r²SCAN+rVV10 predicts that antimony-selenium glass (35 at.% Sb and 65 at.% Se) has an electronic dielectric constant of 9.89 and a total static dielectric constant of 23.0.